Simulation summary

The (0 1 0) facet of orthorhombic Zr2Ti2VN5 (Immm, no. 71) (8.8 Å film) was studied in PBE (remark: not the ground state), where its average nearest-neighbor distance ⟨dNN⟩ equals 2.112 Å, its film thickness (nucleus to nucleus) equals 7.005 Å and its separation of the closest pair of atoms equals 2.021 Å.

A neutral Sn vacancy in Nb6InSn (Pm-3) (32-atom cell) was studied in PBE, where its average displacement of first-nearest-neighbor atoms away from the defect site equals -0.048 Å and its maximum atomic displacement in the host lattice equals 0.048 Å.

A sheet of Sn2SiGeSe2S6 was studied in PBEsol+D3(BJ), where its EA equals 5.57 eV.

The (11-20) facet of trigonal In2NP (P3m1, no. 156) (5.8 Å film) was studied in HSE06, where its EA equals 4.40 eV.

monoclinic ordered Mg0.4Cd0.6O (Cm, no. 8) was studied in MACE-MPA-0 (machine-learned potential), where its V/N equals 14.9 A^3/atom.

In experiments on Ni (Fm-3m), the saturation moment per atom is 0.606 μB (fcc, 0 K). fcc Ni was studied in AM05, where its net spin moment equals 0.65 μB/atom.

monoclinic ordered Sc0.5In0.25Al0.25N (C2/m, no. 12) was studied in PET-MAD-S 1.6 (machine-learned potential), where its ΔEf equals -1.39 eV per atom.

A neutral Al vacancy (site 2 of 2) in ScBiAl2O6 (R3) (40-atom cell, from the pure elements) was studied in PBEsol, where its E_f equals 9.75 eV.

Within PBE+D3(BJ), the (0 1 0) facet of orthorhombic Sr2Si (10.3 Å film) is found to have an E_surf of 0.89 J/m².

Within PBE, orthorhombic IrNiSi2 (Pmc21, no. 26) is found to have a bulk modulus of 185 GPa.

Within PBE+D3(BJ), trigonal MoSSe (P-3m1, no. 164) is found to have a V/N of 18.5 A^3/atom.

Within PBEsol, a (100)-oriented film of WGeSi (about 8 Å thick, with Ta for the outermost Ge) is found to have an E_vac − EF of 4.44 eV.